First-principles data

compound, system, functional, calculated Eg [eV]
spinel ZnCr₂O₄, on the r2SCAN+U structure, HSE06, 4.59
penroseite (NiSe₂), -, r²SCAN0, 3.01